First-principles data

1. CrI3 [P-31m], neutral H interstitial, 24-atom cell, Cr-rich: HSE06+D3(BJ) (remark: doubtful: it includes the strain energy of another functional's geometry) defect formation energy 1.34 eV
2. NbPd5Ag2 [I4/mmm, tetragonal], Pt substituting for Pd (next to 4 Ag, 2 Nb and 6 Pd), 1-in-20 replacement: PET-MAD-S 1.6 (machine-learned potential) substitution energy -0.19 eV
3. SrAg3Ga9 [P-1, triclinic], neutral Ga vacancy defect (10-fold site), pure-element reservoirs, 26-atom supercell: r2SCAN defect formation energy -0.32 eV
4. ScRh4Ga3 [R-3m], (10-10) surface, 6.2 Å film: r2SCAN mean distance to the nearest neighbour 2.520 Å, distance between the film's outermost nuclei 5.195 Å, shortest distance between two atoms 2.375 Å
5. TaSi2 [P3212], Sb substituting for Ta, 1 in 9: r2SCAN lattice constant a 4.798 Å, lattice constant c 6.674 Å, mean distance from the doped site to its 10 nearest neighbours 2.827 Å, change in volume per atom 3.035 %
6. Nb5S4 [I4/m]: r2SCAN+SOC density of states within about 0.4 eV of the Fermi level 0.474 states/eV per atom
7. CdHgTe2, (001) film, about 12 Å thick (on the ordered crystal's own axes), with S for the outermost Te: r2SCAN electron affinity 4.37 eV
8. GdNbO4 [C2/c]: HSEsol net moment 1.17 μB per atom
9. Mg2ZrTiN4 [P2/m, monoclinic], P substituting for N (next to 3 Mg, 1 Ti and 2 Zr), 1-in-16 replacement: AM05 calculated widest gap near the Fermi level 0.550 eV, calculated gap between filled and empty levels 0.550 eV
10. SrCO3 [Imm2, orthorhombic]: HSE06 lattice constant a 3.846 Å, lattice constant b 6.913 Å, lattice constant c 5.200 Å
11. (110) Co3CuAl2 surface [P4mm, tetragonal], thickness t = 7.9 Å: r2SCAN work function 4.68 eV
12. (100) RhPd4Ni4 surface [I4/mmm, tetragonal], thickness t = 7.9 Å: PBEsol surface energy 2.14 J/m²
13. Sc4PdNi2Cu [R-3m], neutral Pd vacancy, 32-atom cell, from the pure elements: HSE06 (remark: doubtful: it includes the strain energy of another functional's geometry) defect formation energy 2.48 eV
14. Ca6Pt5Ag, (010)-oriented film, t_film ≈ 7 Å, surface ∥ parent {110}_cubic, outermost Ca → Mg: PBEsol (remark: doubtful) density of states within about 0.2 eV of the Fermi level 0.385 states/eV per atom
15. TiHg, (101) film, about 14 Å thick, with Pd for the outermost Hg: HSE12 calculated band gap 0.00 eV
16. Ru4GeSi3 [P4/mmm, tetragonal], Ga substituting for Ge, 1-in-4 replacement: BEEF-vdW density of states within about 0.4 eV of the Fermi level 0.187 states/eV per atom
17. KAgO2 [Pmmm, orthorhombic], neutral K vacancy defect, 32-atom supercell: r2SCAN net spin moment of the cell 0.977 μB, largest spin moment on one atom 0.051 μB
18. SnGe3 [R-3m], Al substituting for Sn, 1 in 8: HSE06 (remark: doubtful: it includes the strain energy of another functional's geometry) substitution energy 0.05 eV
19. MgIrCoAl [F-43m, cubic]: PBEsol bulk modulus 174 GPa
20. La3Co2Si2N3 [I4/mmm, tetragonal]: PET-OMat-S (machine-learned potential) (remark: without LO-TO splitting) top optical phonon 721 cm⁻¹
21. Sc2AuAg3 [P4mm, tetragonal], Zr substituting for Sc (next to 9 Ag and 1 Au), 1-in-8 replacement: HSE06 density of states within about 0.4 eV of the Fermi level 0.300 states/eV per atom
22. GeBi2Te4 [C2/m, monoclinic]: r2SCANh calculated band gap 1.17 eV [measured: GeBi2Te4 (R-3m): band gap 0.23 eV]
23. Na3CoO2 [P4_2/mnm, tetragonal]: PBEsol net moment 0.33 μB per atom
24. Pd2InGa [P63/mmc], Sn substituting for In, 1 in 8: SevenNet-l3i5 (machine-learned potential) substitution energy 0.07 eV
25. W2S3Se [P1, triclinic], Cl substituting for S (site 2 of 3), 1-in-18 replacement: LDA (remark: doubtful: it includes the strain energy of another functional's geometry) substitution energy 1.31 eV
26. Hf7TiZn2Ge2C4 [Cm], close pair: r2SCAN shortest distance between the two Ti atoms 2.915 Å
27. W2As3 [C2/m], Zn substituting for W (8-fold site), 1 in 12: r2SCAN lattice constant a 13.20 Å, lattice constant b 3.360 Å, lattice constant c 9.623 Å, mean distance from the doped site to its 8 nearest neighbours 2.696 Å, change in volume per atom 0.864 %
28. (100) Mn2Fe surface [C2/m, monoclinic], thickness t = 4.3 Å: HISS (remark: doubtful) work function 4.23 eV
29. FrSrF3 [Pm-3m, cubic], neutral Sr vacancy defect, pure-element reservoirs, 35-atom supercell: r2SCAN defect formation energy 14.54 eV
30. Ti5In2Sb [I4/mmm, tetragonal], neutral Ti vacancy defect (next to 4 Sb and 8 Ti), pure-element reservoirs, 32-atom supercell: PBEsol defect formation energy 1.71 eV
31. YMn2B2 [I4/mmm, tetragonal]: PET-OMat-S (machine-learned potential) lowest optical phonon at the zone centre (negative if imaginary) 173.7 cm⁻¹
32. B2 RuSi, vanadium substituting for Ru, 1-in-16 replacement: HSE06 density of states within about 0.4 eV of the Fermi level 0.245 states/eV per atom